HSE12+SOC predicts that Ba2MgZnGe2 in P-4m2 has a computed bandgap energy of 0.00 eV. PBEsol+SOC predicts that ScInSe3 in P21/m has a computed bandgap energy of 0.96 eV.